compound & space group & system & method & remark & surface energy γ [J m-2] \\
\hline
Tl4InI5 & Immm & (010) surface, 10.3 Å film & DFT-PBEsol & - & 0.10 \\
K$_{3}$Cl$_{2}$I(11$\bar{2}$0) slab & P$\bar{3}$m1, no. 164 & thickness t = 4.6 Å & DFT (r2SCAN) & - & 0.22 \\
intermetallic Mg$_{3}$La$_{3}$Au$_{2}$In(10$\bar{1}$0) slab & P$\bar{6}$2m, no. 189 & thickness t = 19.6 Å & HISS & doubtful: it includes the strain energy of another functional's geometry & 1.05 \\
RbAlSbH & R3m & (11-20) surface, 8.7 Å film & DFT-PBEsol & - & 0.36 \\
NiCaAsN(100) slab & P4/nmm, no. 129 & thickness t = 5.5 Å & DFT (r2SCAN) & - & 1.20 \\
nickel germanide (Ni$_{5}$Ge) & Cmme, no. 67 & (110) facet, thickness t = 6.0 Å & DFT (r2SCAN) & - & 1.80 \\
ordered PbSe$_{0.5}$Te$_{0.5}$(110) slab & Pmn2$_{1}$, no. 31 & thickness t = 12.6 Å & hybrid DFT (HSE06) & - & 0.28 \\
barium vanadium tin fluoride (BaVSn$_{2}$F$_{8}$) & P$\bar{1}$, no. 2 & (010) facet, thickness t = 5.5 Å & DFT-PBEsol & - & 0.19 \\